Simulation summary

- c-BN, Ti atom occupying a B lattice site, charge 0, spin 1/2, about D2d symmetry, nucleus: B with 4 N at 1.56 Å, 3.62 Å from the atom with the most spin, mean of 2 alike: PBEsol on HSE06 geometries isotropic ¹¹B hyperfine coupling a 0.00 MHz, axial ¹¹B hyperfine coupling b (A∥ = a + 2b) 0.49 MHz, quadrupole coupling eQVzz/h of ¹¹B -0.05 MHz, net spin on the atom (in its Voronoi cell) 0.000 electrons